At the r2SCAN+U level, LiCaCrF6 (P-31c) shows an electrons per atom (filled shells, Cr 3d) of 3.9, a band centre from the valence band top (filled shells, Cr 3d) of -1.98 eV, an electrons per atom (filled shells, F 2p) of 5.7 and a band centre from the valence band top (filled shells, F 2p) of -3.55 eV.
According to r2SCAN, La3FeAu (C2/m) has an electrons per atom (filled shells, Au 5d) of 9.5 and a band centre from the Fermi level (filled shells, Au 5d) of -4.94 eV.
According to r2SCAN+rVV10, PbGeS3 (P21/c) has an electrons per atom (filled shells, S 3p) of 4.6 and a band centre from the valence band top (filled shells, S 3p) of -2.30 eV.
At the r2SCAN level, CsCrH₄ (C2/m) shows an electrons per atom (filled shells, Cs 5p) of 6.0, a band centre from the valence band top (filled shells, Cs 5p) of -8.96 eV, an electrons per atom (filled shells, Cr 3d) of 4.9, a band centre from the valence band top (filled shells, Cr 3d) of -2.14 eV, an electrons per atom (filled shells, H 1s) of 1.3 and a band centre from the valence band top (filled shells, H 1s) of -3.49 eV.